Computed values

Cd2SnS2Se in I4mm, Al substituting for Sn, 1/5 substitution | PET-OMAD-S (machine-learned potential) | energy of substitution: -1.09 eV
RbZn4As3 in P4/mmm, Sr substituting for Rb, 1 in 4 | SevenNet-l3i5 (machine-learned potential) | energy of substitution: -0.87 eV
CoSbS in P2_13, Cl substituting for S, 1/8 substitution | DFT-PBEsol | energy of substitution: 1.02 eV
ordered Si0.5Ge0.5 in P1, B substituting for Si (site 3 of 6), 1/12 substitution | PET-OMAD-S (machine-learned potential) | energy of substitution: 0.54 eV